compound	space group	system	theory	remark	result
Ag2O3	Fdd2, no. 43	Ir_{Ag}, 1 in 12	HSE06	doubtful: it relaxed to a cell whose proportions differ from the given one's by over 8%	calculated largest eigenvalue gap in the neighborhood of the Fermi level 0.879 eV; calculated energy separation between the highest filled and lowest empty states 0.879 eV
B2 FeSi	-	-	HSE03	-	density of electronic states g(E) within roughly 0.4 eV on either side of the Fermi level 0.088 states/eV per atom
Y8As4P3S	R-3m, no. 166	neutral V_{Y} (next to 3 As, 2 P and 1 S), 32-atom cell	optB88-vdW	-	density of electronic states g(E) within roughly 0.4 eV on either side of the Fermi level 0.227 states/eV per atom
Cu3Ca2	-	(10-10)-cut slab, about 11 Å thick, with Eu for the outermost Ca	HSE06	-	degree of spin polarisation around EF -8.17 %; highest spin magnetic moment among all atomic sites 6.997 μ_B
Al8GaIn3As12	Cm, no. 8	-	r²SCAN-L	doubtful: it includes the strain energy of another functional's geometry	alloy formation enthalpy from the Imm2 parent compounds InAl2As3 and GaAl2As3 2.785 meV/atom
L21 AlCo2Nb	-	neutral V_{Nb}, 32-atom cell	r2SCAN	-	density of electronic states g(E) within roughly 0.4 eV on either side of the Fermi level 0.493 states/eV per atom; M_tot per cell 11.01 μ_B; highest spin magnetic moment among all atomic sites 1.055 μ_B
Co2Fe3Mn2	-	(110)-cut slab, about 11 Å thick (on the ordered crystal's own axes), with Pt for the outermost Co	PBEsol	doubtful: the cells may be in different spin or electronic states, so their differences needn't come from the stated change	vacuum work function 4.94 eV
Ni3CaSb2	C2/m, no. 12	-	r2SCAN	-	V/N 18.6 Å³/atom
Co3In2O8	C2/m	-	PBEsol	-	lowest optical-branch frequency at the BZ center (negative for an imaginary mode) 146.9 1/cm
MnFe3Co	-	(010) film, about 8 Å thick (on the ordered crystal's own axes), with Pt for the outermost Mn	HISS	-	calculated electronic band gap 0.00 eV
InAu2Th	-	(110)-cut slab, about 12 Å thick, with Ag for the outermost Au	BEEF-vdW	-	calculated electronic band gap 0.00 eV
Ta2Si	I4/mcm, no. 140	-	N12	-	density of electronic states g(E) within roughly 0.4 eV on either side of the Fermi level 0.603 states/eV per atom
CdZn2S3	Cc	(010) surface, 11.7 Å film	r2SCAN	-	surface energy σ 0.50 J m⁻²
RhNi3	Pm-3m	(111) surface, 8.2 Å film	HSE06	doubtful: the run may have ended in a false, metastable or unconverged electronic or spin state	vacuum work function 4.25 eV
SrBi2O4	R-3m	-	rVV10	-	electron effective mass m* 2.65 m0
NbP2	C2/m	(010) surface, 9.7 Å film	r2SCAN	-	surface energy σ 1.90 J m⁻²
Sc2Te3	R-3c, no. 167	-	PBEsol	-	heat of formation -1.19 eV per atom
Sc8C3NS3	R-3m, no. 166	neutral S_{i}, 30-atom cell	r2SCAN	-	greatest distance moved by any host atom 0.032 Å
Sn2Si2CGe3	Cmm2, no. 35	neutral V_{C} (next to 4 Sn), 32-atom cell, from the pure elements	PBEsol	-	formation energy -1.32 eV
LiSrBi	Pnma	(100) surface, 8.1 Å film	WC	-	electron affinity χ 3.17 eV
Ni5Pt4	I4/mmm, no. 139	(100)-oriented surface, 15.6 Å film	r2SCAN	-	density of electronic states g(E) within roughly 0.2 eV on either side of the Fermi level 0.964 states/eV per atom; degree of spin polarisation around EF -60.88 %; highest spin magnetic moment among all atomic sites 1.033 μ_B
BaSb2B2O7	R32	-	PBEsol	-	orientationally averaged effective hole mass (harmonic average) 1.037 m0; G_Hill 19.35 GPa; VRH Young's modulus 53.83 GPa; elastic tensor component C11 152.6 GPa; elastic tensor component C12 87.57 GPa; elastic tensor component C13 49.53 GPa
Ga3PtSr	I4mm, no. 107	(100)-oriented surface, 10.9 Å film	r²SCAN+SOC	-	vacuum work function 3.82 eV
Ba2Pt5Cu5	Pmmm	neutral Pt vacancy (next to 4 Cu and 4 Pt), 24-atom cell, from the pure elements	PBEsol	-	formation energy 1.91 eV